r2SCAN predicts that orthorhombic N4 Sr2 Ti1 Zn2 [Ccce, No. 68] has a ΔEf of -0.9 eV/atom.